DFT results

compound & space group & theory & volume per atom [Å^3/atom] \\
\hline
CuAu-ordered InGaSb2 & P-4m2 & revTPSS & 31.9 \\
InGaSe2 & P3m1 & SevenNet-0+D3(BJ) (machine-learned potential) & 27.2 \\